First-principles data

Task: estimate the r2SCAN+U result for monoclinic YbPuSi2O7 (space group C2).
Answer: formation energy from the elements -3.40 eV atom⁻¹

Task: estimate the r2SCAN+rVV10 result for orthorhombic Yb2CdSb2 (space group Cmc21).
Answer: ρλ along the worst axis 195 ×10⁻¹⁶ Ω m²

Q: What does r2SCAN+rVV10 give for TlGa3I8 (space group C2/m)?
A: The formation energy from the elements is -0.51 eV atom⁻¹.

Task: estimate the r2SCAN meta-GGA result for Sr3InGaSn2 (space group Imm2).
Answer: modulus of the gallium nuclear quadrupole coupling e²Qq/h 9.84 MHz and highest-frequency Ga NQR line 4.93 MHz

Task: estimate the r2SCAN meta-GGA result for triclinic ScPd4Au5 (space group P-1).
Answer: EFG Vzz (Sc) 0.97 ×10²¹ V/m², electric field gradient asymmetry η at the scandium nucleus 0.52, modulus of the scandium nuclear quadrupole coupling e²Qq/h 5.16 MHz and highest-frequency Sc NQR line 1.08 MHz

Task: estimate the r2SCAN meta-GGA result for tetragonal Ba2Pt3Sn4Ge (space group P-4m2).
Answer: number of 5p electrons per tin atom in filled states 2.8, Sn 5p-band center vs. EF (occupied states) -3.13 eV, number of 4s electrons per germanium atom in filled states 1.6, Ge 4s-band center vs. EF (occupied states) -8.19 eV, number of 4p electrons per germanium atom in filled states 2.9 and Ge 4p-band center vs. EF (occupied states) -3.46 eV

Q: What does r2SCAN meta-GGA give for MgTiIrIn (space group P4mm)?
A: The Ti 3d partial density of states at the Fermi level per eV per Ti atom is 0.30, the Ir 5d partial density of states at the Fermi level per eV per Ir atom is 0.060, the In 5s partial density of states at the Fermi level per eV per In atom is 0.003 and the In 5p partial density of states at the Fermi level per eV per In atom is 0.10.

Q: What does r2SCAN meta-GGA give for tetragonal Zr4CuAl (space group P4/mcc)?
A: The C11 is 139 GPa, the C12 is 100 GPa, the C13 is 93.8 GPa, the C33 is 108 GPa, the C44 is 31.3 GPa and the C66 is 16.3 GPa.

Task: estimate the r2SCAN meta-GGA result for orthorhombic Ca3PdAs2 (space group Pnma).
Answer: hole mass along the b-axis 0.18 m0, hole effective mass along the a axis 2.7 m0 and mh* (∥ c) 11 m0

Q: What does r2SCAN meta-GGA give for orthorhombic HoPdAs (space group Pnma)?
A: The R(450 nm) is 44 %, the R(550 nm) is 47 %, the R(633 nm) is 47 % and the R(650 nm) is 47 %.

Task: estimate the r2SCAN meta-GGA result for orthorhombic Y4Pd3Ge (space group Pmm2).
Answer: formation energy from the elements -0.93 eV atom⁻¹

Q: What does r2SCAN meta-GGA give for monoclinic NiInTiS3 (space group P21/m)?
A: The mean net atomic charge of Ni from Bader analysis is 0.39 e, the mean net atomic charge of In from Bader analysis is 0.81 e, the mean net atomic charge of Ti from Bader analysis is 1.77 e and the mean net atomic charge of S from Bader analysis is -0.99 e.

Task: estimate the r2SCAN shifted to the HSE06 gap result for monoclinic Na2Ca2IrO6 (space group C2/m).
Answer: computed onset energy in excess of the band gap Eg 0.03 eV, photon energy at which the direct absorption coefficient reaches 10 μm⁻¹ 2.45 eV, direct absorption coefficient at 589 nm 0.00 per μm and limiting efficiency of a 0.5-micrometre-thick solar cell based on the direct absorption spectrum 12.2 %

Q: What does r2SCAN meta-GGA give for the 189Os Mössbauer spectrum of trigonal BaAlOsO6 (space group P312)?
A: The Os Mössbauer isomer shift with respect to the ¹⁸⁹Ir source is -1.88 mm/s.

Q: What does r2SCAN meta-GGA give for rhombohedral Ir2CuSn4 (space group R-3m)?
A: The number of 5p electrons per tin atom in filled states is 2.5 and the Sn 5p-band center vs. EF (occupied states) is -3.64 eV.

Q: What does r2SCAN meta-GGA give for monoclinic AuSb2P (space group Cm)?
A: The imaginary part of the interband dielectric function at 0.5 eV is 33, the imaginary part of the interband dielectric function at 0.75 eV is 52, the imaginary part of the interband dielectric function at 1 eV is 52, the imaginary part of the interband dielectric function at 1.25 eV is 40, the imaginary part of the interband dielectric function at 1.5 eV is 30 and the imaginary part of the interband dielectric function at 2 eV is 24.

Q: What does r2SCAN meta-GGA give for hexagonal YZrRh (space group P-62m)?
A: The imaginary part of the interband dielectric function at 0.5 eV is 51, the imaginary part of the interband dielectric function at 0.75 eV is 28, the imaginary part of the interband dielectric function at 1 eV is 29, the imaginary part of the interband dielectric function at 1.25 eV is 26, the imaginary part of the interband dielectric function at 1.5 eV is 26 and the imaginary part of the interband dielectric function at 2 eV is 14.

Q: What does r2SCAN meta-GGA give for tetragonal Ta2FePtSn2 (space group I-42d)?
A: The number of 5s electrons per tin atom in filled states is 1.3, the occupied Sn 5s band center relative to the valence band maximum is -8.06 eV, the number of 5p electrons per tin atom in filled states is 3.0 and the occupied Sn 5p band center relative to the valence band maximum is -3.17 eV.

Q: What does r2SCAN+U shifted to the HSE06 gap give for Fe2SnCl6 (space group C2/m)?
A: The principal refractive index at 589 nm (11° from a) is 2.07, the refractive index along the b axis at 589 nm is 2.08 and the n (λ = 589 nm, E at 12° to c) is 2.09.

Task: estimate the r2SCAN shifted to the HSE06 gap result for tetragonal ordered Hf0.5Zr0.5O2 (space group I41/a).
Answer: ordinary index no at 589 nm (E ⊥ c) 2.20 and nc(589 nm) 2.10

Q: What does r2SCAN meta-GGA give for La2Ag4ZnGa3 (space group P-4m2)?
A: The EFG Vzz (La) is 5.25 ×10²¹ V/m², the electric field gradient asymmetry η at the lanthanum nucleus is 0.00, the modulus of the lanthanum nuclear quadrupole coupling e²Qq/h is 26.2 MHz, the highest-frequency La NQR line is 5.61 MHz, the EFG Vzz (Zn) is -0.14 ×10²¹ V/m² and the electric field gradient asymmetry η at the zinc nucleus is 0.00.

Q: What does r2SCAN meta-GGA give for CaSbAsO6 (space group P-31c)?
A: The number of 5s electrons per antimony atom in filled states is 0.7, the occupied Sb 5s band center relative to the valence band maximum is -7.55 eV, the number of 5p electrons per antimony atom in filled states is 1.1, the occupied Sb 5p band center relative to the valence band maximum is -4.17 eV, the number of 4s electrons per arsenic atom in filled states is 0.7 and the occupied As 4s band center relative to the valence band maximum is -9.00 eV.

Task: estimate the r2SCAN meta-GGA result for tetragonal MnIr4Al5 (space group P4/mmm).
Answer: formation energy from the elements -0.89 eV atom⁻¹

Q: What does HSE06 hybrid DFT give for monoclinic MgV2O2F6 (space group C2)?
A: The computed Eg (direct) is 3.21 eV.